First-principles data

Compound; Case; Functional; Remark; Harmonic frequency [cm⁻¹]
α-cristobalite SiO2(101) with 4.9 single silanols per nm²; band of the antisymmetric Si-O stretch of O bonded to two Si (one mode per cell) at the reacting site before the step O-SiMe3* + BCl3 → O-BCl2* + SiMe3Cl (earlier: SiMe3(NMe2) binds at O-H and loses NMe2 as HNMe2), 1.6 nm² cell; DFT-PBEsol; such values missed their lab check in r2SCAN+rVV10; 1056